DFT results

Formula & Symmetry & Case & Method & Result \\
\hline
Be2CdSSe2 & Cmc21 & - & r2SCAN & calculated smallest direct gap 3.113 eV \\
tetragonal calcium tungstate & - & +2% [001] uniaxial strain & HSE06 & calculated band gap 5.8 eV \\